Compound; System; Theory; Remark; Result
In-Ga-Zn oxide (amorphous, 2:1:1 metal atomic ratio); "In atom (bonded to 6 O; 2.88 Å from the defect) at interstitial H (charge +1; as a hydroxyl; nearest metals In at 2.5 Å, In at 2.5 Å, Ga at 2.5 Å, Ga at 2.5 Å and In at 2.9 Å)"; r2SCAN; "such values missed their lab check, which had only other elements; a learned potential made the glass"; "¹¹⁵In nuclear quadrupole coupling constant (C_Q) 220 MHz; η (EFG) 0.40"
a-InZnO (In:Zn = 5:1); "In atom (bonded to 6 O; 3.94 Å from the defect) at interstitial H (charge +1; as a hydroxyl; nearest metals In at 2.6 Å, In at 2.7 Å, In at 2.7 Å, In at 2.8 Å and In at 2.8 Å)"; HSE06 on r2SCAN geometries; "such values missed their lab check, which had only other elements; a learned potential made the glass"; ¹¹⁵In nuclear quadrupole coupling constant (C_Q) -254 MHz
a-InZnO (In:Zn = 2:1); In atom (bonded to 6 O at 2.13 to 2.27 Å), defect-free, melt-quenched sample 4; LAK on r2SCAN geometries; "such values missed their lab check, which had only other elements; a learned potential made the glass"; ¹¹⁵In nuclear quadrupole coupling constant (C_Q) 189 MHz
In-Ga-Zn oxide (amorphous, 2:1:3 metal atomic ratio); "In atom (bonded to 5 O; 2.96 Å from the defect) at an O vacancy (charge 0; the missing O was bonded to 1 In, 1 Ga and 1 Zn; nearest metals Ga at 1.7 Å, Zn at 1.7 Å, In at 2.2 Å, In at 3.0 Å and Zn at 3.3 Å)"; HSE06 on r2SCAN geometries; "such values missed their lab check, which had only other elements; a learned potential made the glass"; ¹¹⁵In nuclear quadrupole coupling constant (C_Q) 225 MHz
a-InZnO (In:Zn = 1:2); "In atom (bonded to 6 O; 3.94 Å from the defect) at interstitial H (charge -1; as a hydroxyl; nearest metals Zn at 2.4 Å, Zn at 2.4 Å, In at 2.6 Å, In at 2.7 Å and Zn at 2.7 Å)"; LAK on r2SCAN geometries; "such values missed their lab check, which had only other elements; a learned potential made the glass; it may ionize in a larger cell; metals trap two of the electrons, and in HSE06 such forms are almost never as stable as charge +1; includes a lasting rearrangement of the glass"; ¹¹⁵In nuclear quadrupole coupling constant (C_Q) 165 MHz
amorphous In-Zn oxide (In:Zn = 1:1); "In atom (neighbours O at 2.10, 2.11, 2.12, 2.15 and 2.17 Å; nearest metal Zn at 3.09 Å; 2.48 Å from the defect) at an O vacancy (charge +2; the missing O was bonded to 3 In and 1 Zn; nearest metals In at 2.0 Å, Zn at 2.2 Å, In at 2.4 Å, In at 2.5 Å and In at 3.5 Å)"; r2SCAN; "such values missed their lab check, which had only other elements; a learned potential made the glass"; "¹¹⁵In nuclear quadrupole coupling constant (C_Q) 173 MHz; η (EFG) 0.66"
a-InGaO (In:Ga = 1:2); "In atom (bonded to 5 O; 3.00 Å from the defect) at an O vacancy (charge +2; the missing O was bonded to 2 In and 1 Ga; nearest metals Ga at 2.0 Å, In at 2.1 Å, In at 2.5 Å, In at 3.0 Å and In at 3.2 Å)"; HSE06 on r2SCAN geometries; "such values missed their lab check, which had only other elements; a learned potential made the glass"; ¹¹⁵In nuclear quadrupole coupling constant (C_Q) -130 MHz
InGaZnO₄ (amorphous, quench rate = 270 K/ps); "In atom (bonded to 5 O; 2.77 Å from the defect) at an O vacancy with one H 4.0 Å away (charge +1; as H on metal; the missing O was bonded to 1 In and 2 Zn; the metals nearest to the vacant site are Zn at 1.8 Å, In at 2.2 Å, Zn at 2.3 Å, In at 2.8 Å and Ga at 3.1 Å)"; LAK on r2SCAN geometries; "such values missed their lab check, which had only other elements; a learned potential made the glass; includes a lasting rearrangement of the glass"; ¹¹⁵In nuclear quadrupole coupling constant (C_Q) 242 MHz
In-Ga-Zn oxide (amorphous, 3:2:1 metal atomic ratio); "In atom (neighbours O at 2.04, 2.11, 2.23, 2.23 and 2.36 Å; H at 1.78 Å; nearest metal Ga at 3.09 Å; 1.78 Å from the defect) at interstitial H (charge -1; as H on metal; nearest metals In at 1.8 Å, In at 2.2 Å, Zn at 2.8 Å, In at 3.2 Å and Ga at 3.4 Å)"; r2SCAN; "such values missed their lab check, which had only other elements; a learned potential made the glass; usually not the lowest form at this charge; the sign means little, as η is near 1"; "¹¹⁵In nuclear quadrupole coupling constant (C_Q) 271 MHz; η (EFG) 1"
In-Ga-Zn oxide (amorphous, 1:4:1 metal atomic ratio); In atom (bonded to 5 O at 2.07 to 2.14 Å), defect-free, melt-quenched sample 6; r2SCAN with semicore states; "such values missed their lab check, which had only other elements; a learned potential made the glass"; ¹¹⁵In nuclear quadrupole coupling constant (C_Q) 280 MHz
In-Ga-Zn oxide (amorphous, 10:1:1 metal atomic ratio); "In atom (bonded to 6 O; 3.49 Å from the defect) at interstitial H (charge -1; as a hydroxyl; nearest metals Ga at 2.5 Å, In at 2.7 Å, In at 2.9 Å, In at 2.9 Å and In at 2.9 Å)"; LAK on r2SCAN geometries; "such values missed their lab check, which had only other elements; a learned potential made the glass; metals trap two of the electrons, and in HSE06 such forms are almost never as stable as charge +1"; ¹¹⁵In nuclear quadrupole coupling constant (C_Q) 233 MHz
In-Ga-Zn oxide (amorphous, 2:3:1 metal atomic ratio); "In atom (bonded to 4 O; to 5 O without the defect; 2.45 Å from the defect) at an O vacancy holding one H (charge +1; as H on metal; the missing O was bonded to 3 In and 1 Ga; nearest metals In at 2.3 Å, In at 2.4 Å, Ga at 2.4 Å, In at 2.5 Å and Ga at 2.8 Å)"; HSE06 on r2SCAN geometries; "such values missed their lab check, which had only other elements; a learned potential made the glass; the sign means little, as η is near 1"; ¹¹⁵In nuclear quadrupole coupling constant (C_Q) -82 MHz